{"formula": "SrMgTiO4", "sg": "P4/nbm", "xc": "r²SCAN", "calculated density [g/cm^3]": 3.39, "decomposition energy (negative if stable) [meV per atom]": 315, "E_coh [eV per atom]": 5.79}
{"formula": "LiFe3Co3P4", "sg": "P-6m2", "xc": "LDA", "calculated density [g/cm^3]": 6.78, "density of states at the Fermi energy [per eV per atom]": 0.79}
{"formula": "Ti2SiP", "sg": "P21/m", "xc": "r²SCAN", "calculated density [g/cm^3]": 4.23, "decomposition energy (negative if stable) [meV per atom]": 135, "E_coh [eV per atom]": 5.28, "density of states at the Fermi energy [per eV per atom]": 0.83}
{"formula": "(C4H6O4)(Br2)", "sg": "P-1", "xc": "r2SCAN+D4", "E_form [eV per atom]": -0.51}
{"formula": "Y2Ni2Ir2P3", "sg": "I-4m2", "xc": "r²SCAN", "net spin moment [μB per atom]": 0.00}
{"formula": "Sr2GeS4", "sg": "P21", "xc": "r2SCAN+rVV10", "theoretical energy gap [eV]": 2.93}
{"formula": "MnRuI6", "sg": "P312", "xc": "r2SCAN+U+rVV10", "net spin moment [μB per atom]": 0.38}
{"formula": "C14 TaCo2", "sg": "P63/mmc", "xc": "r²SCAN", "calculated density [g/cm^3]": 12.89, "decomposition energy (negative if stable) [meV per atom]": 38, "E_coh [eV per atom]": 5.90, "density of states at the Fermi energy [per eV per atom]": 1.11, "lab value": "TaCo2 (α, MgZn2 type, P63/mmc): density 12.73 g/cm³ (X-ray density, X-ray diffraction)"}